Calculated properties

Formula; Space group; Theory; Remark; Bulk-to-shear modulus ratio; Longitudinal elastic wave velocity (vl) [km s⁻¹]; Transverse speed of sound [km s⁻¹]; Debye-averaged speed of sound [km s⁻¹]; Debye characteristic temperature [K]; Minimum lattice thermal conductivity [W m-1 K-1]
Bi₄Ca₁₀O₃; No. 139; r2SCAN+rVV10; metallic, and in good metals electrons carry most of the heat; 1.82; 4.05; 2.28; 2.54; 261; 0.57
Ba2Cu3O4F2; I4/mmm; r2SCAN; -; 2.49; 4.27; 2.18; 2.45; 298; 0.80
Rh₂O₃; No. 167; r2SCAN; -; 2.24; 7.10; 3.76; 4.20; 569; 1.7
SrAu4Sn; F-43m; r2SCAN; metallic, and in good metals electrons carry most of the heat; 3.95; 3.11; 1.35; 1.53; 164; 0.42
KZrHP₂O₈; No. 13; r2SCAN; -; 1.90; 5.42; 3.01; 3.35; 409; 1.1
InIrSr₂; No. 38; r2SCAN; metallic, and in good metals electrons carry most of the heat; 2.21; 3.03; 1.61; 1.80; 171; 0.36
Sr2BiGaTe5; Cmc21; r2SCAN+rVV10; -; 2.02; 3.15; 1.72; 1.92; 178; 0.35
VCuO₃F; No. 2; r2SCAN; -; 2.10; 6.38; 3.44; 3.84; 516; 1.5